Q: What does r2SCAN+rVV10 give for AuSH (Aem2, No. 39)?
A: The ΔEf is -0.12 eV/atom.

Task: estimate the r2SCAN+U result for Cs2KU2Si4O14 (P2/m).
Answer: ΔEf -3.13 eV/atom

Task: estimate the DFT (r2SCAN) result for ordered MnNiGe0.5Si0.5 (Pmc21, No. 26).
Answer: intraband plasma frequency 3.11 eV, vF,rms 3.72 ×10⁵ m/s, λ × ρ0 24.1 ×10⁻¹⁶ Ω m², minimum plasma energy ħω_p 3.02 eV, highest plasma frequency ωp in any direction 3.24 eV and resistivity scaling figure of merit ρλ for the best axis 21.6 ×10⁻¹⁶ Ω m²

Task: estimate the r2SCAN+rVV10 result for CaAgBiTe3 (P21/m, No. 11).
Answer: occupied Te 5s band centre relative to the VBM -10.84 eV, Te 5p PDOS per atom integrated over occupied states 4.8 and occupied Te 5p band centre relative to the VBM -2.32 eV

Task: estimate the DFT (r2SCAN) result for Zr3Mn2Ga (P4/mmm, No. 123).
Answer: magnitude of the Ga quadrupole coupling constant 30.6 MHz and highest nuclear quadrupole resonance frequency of gallium 15.3 MHz

Task: estimate the r2SCAN+rVV10 result for In2(N2H6)F8·2H2O (P-1, No. 2).
Answer: pressure coefficient of the band gap dE_g/dP 40.7 meV/GPa, theoretical slope of Eg versus the natural logarithm of volume -1.93 eV, theoretical dE_g^dir/d ln V -2.24 eV and bulk modulus (K) 47.4 GPa

Q: What does r2SCAN shifted to the HSE06 gap give for Li2CuBr3 (Imm2, No. 44)?
A: The direct absorption edge (α = 1 μm⁻¹) is 3.98 eV, the theoretical E_onset − Eg is 0.17 eV, the direct absorption edge (α = 10 μm⁻¹) is 5.10 eV, the direct-transition absorption coefficient α(589 nm) is 0.00 per μm and the theoretical maximum power conversion efficiency of a 0.5 μm thick solar cell from direct absorption is 0.1 %.

Task: estimate the DFT (r2SCAN) result for Hf10Ga3Sb3 (P-62m, No. 189).
Answer: CIELAB lightness L* 77, a* (CIELAB colour) 1, CIELAB yellow-blue coordinate b* 0.00 and CIE 1976 a,b chroma 1

Q: What does hybrid DFT (HSE06) give for Nb2MoSe2S4 (Cm, No. 8)?
A: The magnitude of the largest Nb magnetic moment within atomic spheres is 0.49 Bohr magnetons.

Q: What does DFT (r2SCAN) give for Fr2NaEuF6 (Fm-3m, No. 225)?
A: The absolute local spin moment on Eu including SOC is 5.85 Bohr magnetons and the total spin moment M_spin with spin–orbit coupling (SOC) is 5.97 μB per formula unit.

Task: estimate the r2SCAN with spin–orbit coupling result for RbBa2(N3)5 (P2/c, No. 13).
Answer: magnitude of the valence-band spin splitting 0.00 meV, valence-band spin-splitting constant 0.00 eV Å, SOC-induced conduction-band spin splitting 0.00 meV and conduction-band spin-splitting coefficient α 0.00 eV Å

Task: estimate the r2SCAN+U result for GaMoO3 (C2/c, No. 15).
Answer: energy separation to the next valence band of the same spin 0.00 eV

Q: What does r2SCAN+rVV10 give for Sr2C2I (P-1, No. 2)?
A: The ⟨V_Bader⟩(Sr) is 19.9 Å3, the ⟨V_Bader⟩(C) is 19.5 Å3 and the ⟨V_Bader⟩(I) is 49.7 Å3.

Q: What does DFT (r2SCAN) give for Ag2Sn2Bi (P4/mbm, No. 127)?
A: The average volume per atom is 24.0 Å^3/atom.

Task: estimate the r2SCAN+U result for Fe9Ti3O16 (P-1, No. 2).
Answer: hole effective mass along a direction 9° from [111] 8.6 m₀, hole effective mass along a direction 13° from [11−1] 40 m₀ and hole effective mass at 23° from the a axis 47 m₀

Task: estimate the r2SCAN+rVV10 result for C14H38N8NiO12 (P-1).
Answer: average volume per atom 8.0 Å^3/atom

Task: estimate the r2SCAN+rVV10 shifted to the HSE06 gap result for C15H12N2O3 (P21, No. 4).
Answer: nb(589 nm) 1.68, index of refraction at 589 nm along a principal axis tilted 16° from a 1.71 and principal refractive index at 589 nm (axis inclined 42° to c) 1.84

Task: estimate the r2SCAN+U result for KScPuCl6 (P-31c, No. 163).
Answer: absolute local spin moment on Sc including SOC 0.20 Bohr magnetons, absolute local spin moment on Pu including SOC 5.14 Bohr magnetons and total spin moment M_spin with spin–orbit coupling (SOC) 5.86 μB per formula unit

Q: What does r2SCAN+U give for CaLa3Mn4O12 (Pm, No. 6)?
A: The intraband plasma frequency is 3.06 eV, the vF,rms is 6.95 ×10⁵ m/s, the λ × ρ0 is 37.1 ×10⁻¹⁶ Ω m², the minimum plasma energy ħω_p is 2.99 eV, the highest plasma frequency ωp in any direction is 3.13 eV and the resistivity scaling figure of merit ρλ for the best axis is 35.9 ×10⁻¹⁶ Ω m².

Task: estimate the DFT (r2SCAN) result for YMgCu2Ga2 (P-3m1).
Answer: free-carrier plasma energy without interband screening 5.71 eV, minimum unscreened plasma energy over polarizations 4.79 eV, energy of the lowest plasmon mode 13.79 eV, plasmonic figure of merit −ε′/ε″ at 633 nm 0.53, solar absorptance of an opaque sample 36 % and visible transmittance T_vis at a film thickness of 10 nm 38 %

Q: What does DFT (r2SCAN) give for Mg2Ir5AlSi2 (P4/mbm, No. 127)?
A: The Ir 5d PDOS per atom integrated over occupied states is 8.3, the Ir 5d-band center vs. EF (occupied states) is -3.27 eV, the Al 3p PDOS per atom integrated over occupied states is 2.3, the Al 3p-band center vs. EF (occupied states) is -4.31 eV, the Si 3p PDOS per atom integrated over occupied states is 2.9 and the Si 3p-band center vs. EF (occupied states) is -5.51 eV.

Task: estimate the r2SCAN+rVV10 result for TlBiMgBr6 (P-31c).
Answer: average Tl Bader charge 0.73 e, average Bi Bader charge 1.54 e, average Mg Bader charge 1.72 e and average Br Bader charge -0.66 e

Task: estimate the DFT (r2SCAN) result for Pd2Pt4Sn (P1).
Answer: theoretical VBM–CBM gap 0.00 eV

Q: What does DFT (r2SCAN) give for Ag5Zn8 (I-43m, No. 217)?
A: The shear modulus is 53.3 GPa, the E-modulus is 136 GPa, the lateral contraction ratio ν is 0.28, the crystallographic density Dx is 8.80 g/cm3, the bulk modulus (K) is 103 GPa and the universal elastic anisotropy (AU) is 0.01.

Q: What does r2SCAN+U give for Ni2Mn3O8 (Pmn21, No. 31)?
A: The average volume per atom is 10.0 Å^3/atom.

Task: estimate the DFT (r2SCAN) result for SrRh4Si4 (P42/nmc, No. 137).
Answer: average interband contribution to Im(ε) in the 800–2500 nm range 36

Task: estimate the r2SCAN+rVV10 result for C10H16Br6In2P2 (Pm).
Answer: occupied H 1s band centre relative to the VBM -4.56 eV, Br 4p PDOS per atom integrated over occupied states 5.4 and occupied Br 4p band centre relative to the VBM -1.00 eV

Q: What does DFT (r2SCAN) give for RaCa2Y6O12 (P-6, No. 174)?
A: The mh* (ab plane) is 6.3 m₀ and the hole effective mass along c is 6.7 m₀.

Q: What does r2SCAN+U give for Y2MnSnO6 (R3, No. 146)?
A: The total magnetic moment per atom is 0.00 Bohr magnetons per atom.

Task: estimate the DFT (r2SCAN) result for Sc3PtCu2 (P-3m1).
Answer: DOS(EF) 0.61 per eV per atom

Task: estimate the hybrid DFT (HSE06) result for La2OSe2 (Cmc21, No. 36).
Answer: theoretical minimum direct energy gap 2.98 eV and theoretical Eg (with SOC) 2.71 eV

Task: estimate the DFT (r2SCAN) result for Sc2RuRh (Fm-3m, No. 225).
Answer: ΔEf -0.85 eV/atom